[RPBE//rev-vdW-DF2] the reaction Ti(CH3)2Cp2* → Ti(CH2)(CH3)Cp2* + H* on Si-terminated C54-TiSi2(111) (remark: the reactant is unbound in this method, so this means little): activation energy (Ea) relative to the adsorbed reactant state = 0.82 eV
[rev-vdW-DF2] the reaction Ta(NH2)F5* → Ta(NH)F5* + H* on N-terminated ε-TaN(10-11) (remark: this method missed its lab check; a bond is so stretched that an adsorbate may be little more than its pieces; the barrier may be far too high, as the path may not begin at the reactant's lowest pose; further bonds break past the saddle): activation energy (Ea) relative to the adsorbed reactant state = 1.71 eV